DFT results

[DFT-PBEsol] UV2O6 (C2/m): average distance from the V site to its 6 nearest neighbors = 1.939 Å
[DFT-r2SCAN] GaVO4 (C2/m): average distance from the V site to its 6 nearest neighbors = 1.930 Å
[DFT-PBEsol] HfZr2VN4 (C2): average distance from the V site to its 6 nearest neighbors = 2.200 Å